Simulation summary

formula, space group, system, theory, result
PtBa₃O₄, "I4/mmm, tetragonal", -, HSE06 hybrid DFT, theoretical E_gap 3.05 eV
Ti₅NaO₄, "R-3m, rhombohedral", -, r2SCAN+rVV10, total magnetic moment per atom 0.00 μB per atom
V₃LaCa₄O₁₃, "P-3, trigonal", -, r2SCAN+U, total magnetic moment per atom 0.00 μB per atom
Ta₇Hf₉N₂₄(1 1 1) surface, "P-1, triclinic", -, r2SCAN meta-GGA, E_vac − E_VBM 5.65 eV
HfZr2Pd2, P4/nmm, -, DFT (PBEsol), volumetric mass density 10.18 g/cm³; energy above the convex hull of competing phases 20 meV/atom; Fermi-level density of states 0.65 per eV per atom
WMgN₂, "R3m, rhombohedral", hydrogen interstitial defect (Hᵢ), r2SCAN meta-GGA, ΔV_rel(H_i) 4.3 Å³; ΔM_tot of the cell on adding one H atom 0.00 μB
RuRe₂N(0001) surface, "P-6m2, hexagonal", -, r2SCAN meta-GGA, surface formation energy 1.26 J/m^2
Sb₄Se₃S₃(0 1 0) surface, "Pmc2₁, orthorhombic", -, the study of adsorption in HSE06+D4 (starting from r2SCAN+rVV10's structures), ΔE_ads(CO) at the HSE06-D4 level -0.14 eV